Calculated properties

When tetragonal SrAu4In2 (I4/mmm) is calculated with DFT-HSE06, the electronic density of states near the Fermi level (within about 0.2 eV) is 0.263 states/eV per atom.